Within LAK on r2SCAN geometries, an In atom (bonded to 6 O; to 5 O without the defect; 3.83 Å from the defect) at interstitial H (charge -1; as H on metal; nearest metals Ga at 1.6 Å, Zn at 2.0 Å, Ga at 2.8 Å, In at 3.0 Å and Ga at 3.3 Å) in InGaZnO4 with an amorphous structure (remark: such values missed their lab check, which had only other elements; a learned potential made the glass; usually not the lowest form at this charge; includes a lasting rearrangement of the glass) is found to have a nuclear quadrupole interaction constant C_Q(¹¹⁵In) of 229 MHz.
An In atom (bonded to 5 O at 2.03 to 2.20 Å) in a-In–Ga–Zn–O with cation ratio In:Ga:Zn = 10:1:1 (melt-quench model no. 4, without defects) was studied in r²SCAN (remark: such values missed their lab check, which had only other elements; a learned potential made the glass), where its nuclear quadrupole interaction constant C_Q(¹¹⁵In) equals -190 MHz and its EFG tensor asymmetry equals 0.77.
Within r²SCAN, an In atom (neighbours O at 2.05, 2.13, 2.14 and 2.34 Å; H at 1.77 Å; nearest metal Ga at 3.16 Å; 1.77 Å from the defect) at an O vacancy holding two H (charge 0; as two H on metals; the missing O was bonded to 3 In; nearest metals In at 2.0 Å, In at 2.2 Å, In at 2.3 Å, Ga at 3.0 Å and Zn at 3.1 Å) in amorphous In-Ga-Zn oxide (In:Ga:Zn = 4:2:3) (remark: such values missed their lab check, which had only other elements; a learned potential made the glass) is found to have a nuclear quadrupole interaction constant C_Q(¹¹⁵In) of -148 MHz and an EFG tensor asymmetry of 0.46.
An In atom (bonded to 6 O; 3.94 Å from the defect) at an O vacancy holding one H (charge -1; as H on metal; the missing O was bonded to 2 In and 2 Zn; nearest metals Ga at 1.6 Å, In at 1.6 Å, Zn at 2.1 Å, Ga at 3.2 Å and Zn at 3.4 Å) in a-In–Ga–Zn–O with cation ratio In:Ga:Zn = 3:1:1 was studied in HSE06 on r2SCAN geometries (remark: such values missed their lab check, which had only other elements; a learned potential made the glass; it may ionize in a larger cell; metals trap two of the electrons, and in HSE06 such forms are almost never as stable as charge +1), where its nuclear quadrupole interaction constant C_Q(¹¹⁵In) equals -132 MHz.